At the HSE06 on r²SCAN+rVV10 geometries level, a vacuum-separated ZrO2 (001) slab containing 6 cation planes and constructed from the non-centrosymmetric orthorhombic structure (space group Pca2_1) (polar c axis, 2 NH3 adsorbed on each surface per 27 Å² cell, surfaces labeled by the as-cut polarization) (remark: not checked against measurements; the lowest empty level may be a vacuum state; the film left that phase as it relaxed, and what it became depends on the search; sensitive to the arrangement of H; the k-mesh can miss a band edge) shows an electron affinity of the positive polar surface of 0.54 eV, an EA of the negatively polarized surface of 1.80 eV and a computed bandgap energy (counting any surface states) of 3.89 eV. According to HSE06 on r²SCAN+rVV10 geometries, an unsupported 6-cation-layer Hf0.5Zr0.5O2 (001) slab cleaved from the monoclinic P21/c phase (alternating Hf and Zr planes, 2×1 supercell, clean surfaces) (remark: not checked against measurements; the k-mesh can miss a band edge) has a depth of the bulk conduction band minimum below the higher of the two surface vacuum levels of 3.62 eV and an electron affinity E_vac − EC (bulk EC, lower of the two faces' vacuum levels) of 3.09 eV. At the one-shot HSE06 on r²SCAN+rVV10 orbitals and geometries level, a vacuum-separated HfO2 (011) slab containing 12 cation planes and constructed from the non-centrosymmetric orthorhombic structure (space group Pca2_1) (P along [001], double-sided H2O adsorption (3 per face) with 1 H⁺ removed at P+ and re-adsorbed at P−, all per 37 Å² cell) (remark: not checked against measurements; some molecules are loosely bound and turn easily; sensitive to the arrangement of H; the k-mesh can miss a band edge) shows a bulk-referenced electron affinity (positive polarization face) of 1.10 eV and an electron affinity from the bulk CBM at the negative polar surface of 1.01 eV.